Computed values

According to r2SCAN+rVV10, Pt2Ba4Br (R-3m, no. 166) has a spectral reflectance R(λ) at 450 nm of 15 %, a spectral reflectance R(λ) at 550 nm of 14 %, a spectral reflectance R(λ) at 633 nm of 32 % and a spectral reflectance R(λ) at 650 nm of 37 %.
At the r2SCAN meta-GGA level, Li7NpO6 (R3) shows an on-site magnetic moment m_Np of 1.82 μ_B.